Calculated properties

1. orthorhombic Mg2GeO4 (space group Imma, #74): HSE06 formation enthalpy -2.38 eV per atom
2. cubic Mg2PtCu (space group Fm-3m, #225): PBEsol formation enthalpy -0.47 eV per atom
3. monoclinic K2Ta2WO9 (space group Cm, #8): r2SCAN formation enthalpy -2.74 eV per atom
4. hexagonal K2BaPt3P3 (space group P-6m2, #187): r2SCAN formation enthalpy -0.80 eV per atom